{"compound": "α-cristobalite SiO2(101) surface with 4.9 single silanol groups per nm²", "system": "band of the O-H stretch of OH bonded to B and Hf (mixed with the O-H stretch of weakly hydrogen-bonded OH bonded to Si; one mode per cell) at the reacting site after the step B-O-H* + HfCl4 → B-O-HfCl3* + HCl (earlier: BCl3 binds at O-H and loses Cl as HCl, then H2O replaces the grafted group's Cl with OH, releasing HCl (twice)), cell area 1.6 nm²", "method": "rev-vdW-DF2", "remark": "such values missed their lab check in r2SCAN+rVV10; the product may have lower forms", "harmonic vibrational frequency [cm^-1]": 3636}